compound	case	theory	remark	base-10 logarithm of the per-site net rate in s⁻¹ at 150 °C, assuming no competing reactions	base-10 logarithm of the per-site net rate in s⁻¹ at 250 °C, assuming no competing reactions	base-10 logarithm of the per-site net rate in s⁻¹ at 350 °C, assuming no competing reactions	base-10 logarithm of the per-site net rate in s⁻¹ at 450 °C, assuming no competing reactions
methylated amorphous SiO2 (a model of SiOCH), with 2.8 Si-CH3 and 1.4 OH per nm², carrying the product of O-H* + Mo(C6H6)2 → O-Mo(C6H6)(C6H6·H)*	reaction Mo(C6H6)(C6H6·H)* + H2 → MoH(C6H6)* + C6H6·H2, in-plane cell area 1.45 nm², pressure of the gas 10 Pa	transition-state theory on rev-vdW-DF2//r2SCAN+rVV10	not checked against measurements; a lower path may exist; one patch of a glass that a learned potential made; the slab may have a lower form; with estimated vibrations	-7.6	-5.7	-4.4	-3.4